When C on As's site next to Ga on As's site in zinc-blende GaAs (F-43m) (charge -1, Cs symmetry) is calculated with r2SCAN meta-GGA (remark: the structure may be metastable in r2SCAN; may depend on the cell's size and k-points), the interatomic distance d_C–Ga from the defect C, averaged over 4 adjacent Ga atoms is 2.042 Å and the net μ_spin is 0 μB.